DFT results

We ran r2SCAN meta-GGA on Mg2NiGe2 (C2/m) (remark: metallic, and in good metals electrons carry most of the heat) and found that its bulk over shear modulus is 2.41, its longitudinal sound speed is 5.15 km/s, its transverse sound speed is 2.66 km/s, its mean sound speed is 2.98 km/s, its Debye temperature is 346 K and its minimum lattice thermal conductivity is 0.89 W/(m K).

When monoclinic Ca<sub>3</sub>RuGa<sub>3</sub> (No. 12) is calculated with r2SCAN meta-GGA, the mean Bader basin volume (Ca) is 15.6 Å³, the mean Bader basin volume (Ru) is 26.3 Å³ and the mean Bader basin volume (Ga) is 30.4 Å³.

We ran HSE06 hybrid DFT on monoclinic Ti2GaBiS6 (P2_1/m) and found that its sizes of the largest moments within atomic spheres (Ti) is 0.80 μB.

We ran r2SCAN+rVV10 on Hg2MnTa2Se6 (C2/m) and found that its quadrupole coupling size (Ta) is 916 MHz and its highest NQR line (Ta) is 196 MHz.